Simulation summary

formula  space group  case  theory  result
CaPbTi<sub>2</sub>O<sub>6</sub>  No. 25  on the lattice of SrPbTi2O6  PBE  mean nearest-neighbour (NN) spacing 1.979 angstrom; average distance from the Ca site to its 8 nearest neighbors 2.552 angstrom
PbZnSSe  No. 156  on the lattice of PbCdSSe  PBE  mean nearest-neighbour (NN) spacing 2.650 angstrom; average distance from the Zn site to its 6 nearest neighbors 2.823 angstrom
MgScS<sub>2</sub>I  No. 119  +1.5% biaxial strain in the (001) plane, other dimensions held  r2SCAN  mean nearest-neighbour (NN) spacing 2.584 angstrom; shortest S–X distance (X in the first shell) 2.455 angstrom; longest S bond length in the first coordination shell 2.492 angstrom
Sn<sub>3</sub>SSe<sub>3</sub>Te<sub>2</sub>  -  2D sheet  r2SCAN  mean nearest-neighbour (NN) spacing 2.730 angstrom; thickness t measured between outermost atomic centres 3.382 angstrom; cell length a 3.918 angstrom; b-axis length 20.26 angstrom; average distance from the Sn site to its 6 nearest neighbors 2.775 angstrom
SiSn  No. 160  -3% biaxial strain in the (0001) plane, other dimensions held  PBEsol  mean nearest-neighbour (NN) spacing 2.538 angstrom; shortest Sn–X distance (X in the first shell) 2.537 angstrom; longest Sn bond length in the first coordination shell 2.574 angstrom
KLaCrO<sub>4</sub>  No. 107  on the lattice of KLaMoO4  PBE  mean nearest-neighbour (NN) spacing 2.100 angstrom; average distance from the Cr site to its 6 nearest neighbors 1.977 angstrom
nickel(II) chloride (NiCl<sub>2</sub>)  -  2D sheet  PBEsol  mean nearest-neighbour (NN) spacing 2.357 angstrom; thickness t measured between outermost atomic centres 2.581 angstrom; cell length a 3.415 angstrom; average distance from the Ni site to its 6 nearest neighbors 2.357 angstrom
In<sub>6</sub>PAs<sub>4</sub>Sb  No. 6  +2% biaxial strain in the (001) plane, other dimensions held  r2SCAN  mean nearest-neighbour (NN) spacing 2.660 angstrom; shortest As–X distance (X in the first shell) 2.646 angstrom; longest As bond length in the first coordination shell 2.739 angstrom
Sn<sub>2</sub>SiGe<sub>3</sub>  No. 156  +2% biaxial strain in the (0001) plane, other dimensions held  PBEsol  mean nearest-neighbour (NN) spacing 2.549 angstrom; shortest Sn–X distance (X in the first shell) 2.633 angstrom; longest Sn bond length in the first coordination shell 2.671 angstrom
ZnZrI<sub>6</sub>  No. 146  +3% shear strain between [11-20] and [1-100]  PBE+D3(BJ)  mean nearest-neighbour (NN) spacing 2.827 angstrom; shortest Zn–X distance (X in the first shell) 2.801 angstrom; longest Zn bond length in the first coordination shell 2.890 angstrom
Zn4S3Se  P3m1  +2.4% shear strain between [0001] and [1-100]  PBE  mean nearest-neighbour (NN) spacing 2.368 angstrom; shortest Zn–X distance (X in the first shell) 2.350 angstrom; longest Zn bond length in the first coordination shell 2.477 angstrom
Pt<sub>3</sub>NiGeSi<sub>3</sub>  No. 6  +0.75% shear strain between [001] and [010]  PBEsol  mean nearest-neighbour (NN) spacing 2.377 angstrom; shortest Pt–X distance (X in the first shell) 2.345 angstrom; longest Pt bond length in the first coordination shell 2.947 angstrom
Li<sub>3</sub>Cr<sub>2</sub>Zn<sub>3</sub>  No. 99  +1.5% biaxial strain in the (001) plane, other dimensions held  PBE  mean nearest-neighbour (NN) spacing 2.746 angstrom; shortest Zn–X distance (X in the first shell) 2.696 angstrom; longest Zn bond length in the first coordination shell 2.871 angstrom
WMoTe<sub>4</sub>  No. 187  +1.5% biaxial strain in the (0001) plane, other dimensions held  rev-vdW-DF2  mean nearest-neighbour (NN) spacing 2.745 angstrom; shortest Te–X distance (X in the first shell) 2.742 angstrom; longest Te bond length in the first coordination shell 2.747 angstrom
HfH2  I4/mmm  on the lattice of TiH2  PBEsol  mean nearest-neighbour (NN) spacing 1.895 angstrom; average distance from the Hf site to its 8 nearest neighbors 1.895 angstrom
LaYV<sub>2</sub>O<sub>8</sub>  No. 119  +3.38% shear strain between [110] and [001]  PBEsol  mean nearest-neighbour (NN) spacing 1.821 angstrom; shortest O–X distance (X in the first shell) 1.705 angstrom; longest O bond length in the first coordination shell 1.720 angstrom